Calculated properties

orthorhombic Rb₃NaI₄ in #65 | PET-OMat-S (machine-learned potential) | G_VRH 5.11 GPa | VRH Young's modulus 13.11 GPa | Poisson's ratio (Hill) 0.282 | longitudinal sound velocity vl (polycrystalline) 2.227 km/s | speed of sound (shear waves, polycrystal) 1.226 km/s | elastic Debye temperature θD 111.9 K